{"compound": "Ga6P2As3Sb", "space_group": "Cm", "method": "PBE", "remark": "doubtful: the gap is so narrow that the bands may be inverted", "m_e* [m_0]": 0.05}
{"compound": "Pb2SbNbO6", "space_group": "Pmm2", "method": "PBEsol", "m_e* [m_0]": 0.50}
{"compound": "ZrBr4", "space_group": "P2/c", "system": "constrained to the ZrCl4 lattice", "method": "LDA", "m_e* [m_0]": 1.52}
{"compound": "Pb2SSe", "space_group": "R3m", "method": "AM05", "m_e* [m_0]": 0.51}
{"compound": "Mo2Se3Te", "space_group": "P3m1", "system": "+2.4% biaxial strain parallel to (0001)", "method": "GLLB-SC", "m_e* [m_0]": 0.64}
{"compound": "Sc2Ge2Te5", "space_group": "P-3m1", "method": "PW91", "m_e* [m_0]": 0.50}
{"compound": "Li6TeO6", "space_group": "R-3", "system": "+2.4% biaxial strain parallel to (0001)", "method": "PBEsol", "m_e* [m_0]": 0.71}
{"compound": "luzonite Ga3AlAs4", "space_group": "P-43m", "method": "RPBE+D4", "m_e* [m_0]": 0.07}
{"compound": "α-NaFeO2-type LiInSe2", "space_group": "R-3m", "system": "constrained to the LiGdSe2 lattice", "method": "revTPSS", "m_e* [m_0]": 0.39}
{"compound": "Ge2SnN4", "space_group": "Pm", "method": "PBEsol", "m_e* [m_0]": 0.19}
{"compound": "Sc5Ga2N7", "space_group": "C2/m", "method": "PBE", "m_e* [m_0]": 0.34}
{"compound": "HfTiSi2O8", "space_group": "Immm", "method": "LAK", "m_e* [m_0]": 0.98}
{"compound": "Ag6GeWS8", "space_group": "Pm", "method": "PBEsol", "m_e* [m_0]": 0.91}
{"compound": "Ta2O5", "space_group": "Cmmm", "method": "LDA", "remark": "doubtful", "m_e* [m_0]": 0.38}
{"compound": "WCrO6", "space_group": "Cmm2", "method": "PBE", "remark": "doubtful", "m_e* [m_0]": 1.01}
{"compound": "cubic BaCl2", "system": "uniaxial strain ∥ [001]: +0.5%", "method": "PBEsol", "remark": "doubtful", "m_e* [m_0]": 0.89}
{"compound": "GeTi3O8", "space_group": "P312", "system": "uniaxial strain ∥ [0001]: -4.5%", "method": "r2SCAN", "m_e* [m_0]": 1.67}
{"compound": "Ba3ZrTi2O9", "space_group": "Cmm2", "system": "under 10 GPa pressure", "method": "PBEsol", "m_e* [m_0]": 0.56}
{"compound": "CsGaSeTe", "space_group": "Fmmm", "method": "PBE", "remark": "doubtful", "m_e* [m_0]": 0.47}
{"compound": "WSeS", "space_group": "P-6m2", "system": "-2.25% uniaxial strain along [11-20]", "method": "PBE+D3(BJ)", "remark": "doubtful", "m_e* [m_0]": 0.54}
{"compound": "CuBiSbCl", "space_group": "P3m1", "system": "at 1 GPa", "method": "PBE+D3(BJ)", "m_e* [m_0]": 0.29}
{"compound": "R-phase BiFeO3", "system": "under 10 GPa pressure", "method": "LDA+U", "m_e* [m_0]": 1.33}
{"compound": "Hf3ZrO8", "space_group": "P-4m2", "method": "r2SCAN", "m_e* [m_0]": 1.07}
{"compound": "InGaSSe", "space_group": "P-6m2", "method": "optB88-vdW", "m_e* [m_0]": 0.12}